Computed values

r²SCAN+rVV10 predicts that monoclinic AlNb2Te4 (P21/c) has a magnetic moment of 0.07 μB per atom.

r²SCAN gives orthorhombic In3Pt2ScTi2 (Amm2) a states at Fermi level with spin-orbit coupling of 0.48 per eV per atom.

r²SCAN gives hexagonal CuP4Ru6 (P-6m2) a theoretical band gap of 0.00 eV.

r²SCAN + spin-orbit coupling predicts that monoclinic C10H22N2O4Zn (C2/c) has a valence spin splitting of 0.00 meV, a valence spin splitting coefficient α of 0.00 eV Å, a conduction spin splitting of 0.00 meV and a conduction spin splitting coefficient α of 0.00 eV Å.